Simulation summary

Compound & System & Theory & Remark & Adsorption energy (negative if bound) [eV] & Change in adsorption energy from the clean surface (positive if weaker) [eV] \\
\hline
MoOCl4(ads) on CO-precovered Mo(110) with a CO areal density of 5.3 × 10^14 cm⁻² & cell cross-section 1.12 nm^2 & RPBE//rev-vdW-DF2 & the same calculation in rev-vdW-DF2 missed its lab check on clean surfaces; a pose with a barely broken bond is lower; an adsorbed state may be short-lived; it may split as it lands & -3.01 & 0.88 \\